First-principles data

Crystal, Space group, System, Functional, Remark, Result
U3Ru2NiAl3 intermetallic, P31m, -, r²SCAN, -, density of electronic states g(E) within roughly 0.4 eV on either side of the Fermi level 1.073 states/eV per atom; spin polarisation of the electronic states near the Fermi level 46.03 %; highest spin magnetic moment among all atomic sites 1.833 Bohr magnetons
barium cobalt fluoride BaCoF6, R-3m, "neutral F vacancy (VF), 32-atom supercell", GGA-PBEsol, -, density of electronic states g(E) within roughly 0.4 eV on either side of the Fermi level 0.563 states/eV per atom; spin polarisation of the electronic states near the Fermi level -82.05 %; M_tot per cell 7 Bohr magnetons; highest spin magnetic moment among all atomic sites 3.056 Bohr magnetons
Sn5Te6, C2/m, -, r2SCAN+D3(BJ)-ATM, -, density of electronic states g(E) within roughly 0.4 eV on either side of the Fermi level 0.458 states/eV per atom
Li3Au8 intermetallic, C2/m, -, r²SCAN, -, a-axis lattice constant 9.110 Å; cell length b 4.022 Å; unit-cell parameter c 10.22 Å; ρ_calc 14.65 g/cm³; mean NN distance 2.822 Å; lattice angle β of the conventional cell 104.8 degrees
Pb4GeTe5, R-3m, "(11-20) surface, 6.7 Å film", HSE, -, EA 4.3 eV
RhIn4 intermetallic, P2/m, "neutral antisite In on the Rh sublattice (InRh), 30-atom supercell", GGA-PBEsol, -, density of electronic states g(E) within roughly 0.4 eV on either side of the Fermi level 0.479 states/eV per atom
CaGa2Al intermetallic, Pnma, "(001) facet, thickness t = 11.2 Å", r²SCAN, -, electron work function 3.7 eV
BaFeO6I, P312, "(11-20) surface, 7.9 Å film", r²SCAN, not the ground state, EA 5.5 eV